Q: What does HSE06@PBE give for a sheet of Sb2SeTe2 (+1.6% biaxial strain in its plane)?
A: The computed bandgap is 1.08 eV.